Calculated properties

manganese boride MnB2 [P6/mmm], +3% biaxial strain in the (0001) plane by DFT (PBEsol) => lattice constant a 3.077 Å, lattice constant c 2.825 Å, density 5.489 g/cm³, mean distance to the nearest neighbour 1.941 Å, shortest distance from Mn to its first shell of neighbours 2.269 Å, longest distance from Mn to its first shell of neighbours 2.269 Å; vs experimental value: unstrained MnB2 (AlB2 type, P6/mmm): a = 3.007, c = 3.037 Å; unstrained MnB2 (P6/mmm): density = 5.37 g/cm³ (X-ray density)
GeSn4S2Te3 [I4mm], at 1 GPa by r2SCAN meta-GGA => lattice constant a 4.301 Å, lattice constant c 30.60 Å, density 5.835 g/cm³, mean distance to the nearest neighbour 2.800 Å, shortest distance from Te to its first shell of neighbours 2.956 Å, longest distance from Te to its first shell of neighbours 3.613 Å
Mo2Nb2CN3 [P2/m], -1% uniaxial strain along [010] by DFT (PBE) => lattice constant a 5.142 Å, lattice constant b 2.930 Å, lattice constant c 5.519 Å, density 8.622 g/cm³, mean distance to the nearest neighbour 2.178 Å, shortest distance from C to its first shell of neighbours 2.163 Å
CoAg intermetallic [P-6m2], spins alternating (0001) planes by DFT (PBEsol) => lattice constant a 2.668 Å, lattice constant c 4.469 Å, density 10.05 g/cm³, mean distance to the nearest neighbour 2.668 Å
InGaZnO4 [R3m], +1% biaxial strain in the (0001) plane by DFT (PBEsol) => lattice constant a 3.351 Å, lattice constant c 25.55 Å, density 6.295 g/cm³, mean distance to the nearest neighbour 1.989 Å, shortest distance from Zn to its first shell of neighbours 1.974 Å, longest distance from Zn to its first shell of neighbours 2.006 Å; vs experimental value: InGaZnO4 (R-3m): density = 6.1 g/cm³ (single crystal, epitaxial film, X-ray reflectivity)
Ge2SSe3 [C2], +1.2% biaxial strain in the (001) plane by r2SCAN meta-GGA => lattice constant a 8.419 Å, lattice constant b 9.522 Å, lattice constant c 8.225 Å, density 4.174 g/cm³, mean distance to the nearest neighbour 2.317 Å, shortest distance from Se to its first shell of neighbours 2.367 Å
scandium indium aluminum nitride Sc3InAlN5 [Imm2], +1.5% biaxial strain in the (001) plane by DFT (PBE) => lattice constant a 3.214 Å, lattice constant b 4.590 Å, lattice constant c 15.65 Å, density 4.988 g/cm³, mean distance to the nearest neighbour 2.193 Å, shortest distance from In to its first shell of neighbours 2.276 Å
CrTi6C4Si [P-6m2] by DFT (PBE) => lattice constant a 3.055 Å, lattice constant c 18.07 Å, density 4.722 g/cm³, mean distance to the nearest neighbour 2.216 Å